First-principles data

[DFT-r2SCAN] Cu2NiMn (I-4m2, No. 119): states at the Fermi level per eV per atom of its element (Mn 3d) = 0.31, states at the Fermi level per eV per atom of its element (Ni 3d) = 0.40, states at the Fermi level per eV per atom of its element (Cu 3d) = 0.076